Simulation summary

Q: What does optPBE-vdW give for SnTe in P-3m1?
A: The density of electronic states g(E) within roughly 0.4 eV on either side of the Fermi level is 0.208 states/eV per atom.

Task: estimate the hybrid DFT (HSE06) result for an As dopant on a N site (6-fold site) in N5TaY4 in I4 (substituted fraction x = 1/20).
Answer: density of electronic states g(E) within roughly 0.4 eV on either side of the Fermi level 0.175 states/eV per atom